According to r²SCAN+rVV10, benzene adsorbed on Ir(111), with a quarter layer of O in fcc hollows (2×2) (molecularly adsorbed at 0.98 per nm²) (remark: a bond of the surface opens) has a shortest bond from adsorbate C to surface Ir of 2.14 Å, a shortest bond from adsorbate C to surface O of 1.40 Å, a largest change in C–C bond distance upon adsorption of 0.124 Å and a largest adsorption-induced change in C-H bond length of 0.022 Å.